Calculated properties

## zinc-blende GaSb (F-43m), -3% uniaxial strain along [001]
LAK results
energy relative to the unstrained structure: 6.149 meV/atom
longitudinal stress in uniaxial tension (+) or compression (−): -1.995 GPa

## SnCu2 (I4/mmm)
DFT-r2SCAN results
density of states within about 0.2 eV of the Fermi energy: 0.256 states/eV per atom
average electron speed at the Fermi level: 11.47 10⁵ m/s

## TaVMoC2 (R3m)
DFT-PBE results
theoretical Eg: 0.00 eV

## PdAuSn (I4/mmm), constrained to the CuAuSn lattice
WC results
density of states within about 0.2 eV of the Fermi energy: 0.436 states/eV per atom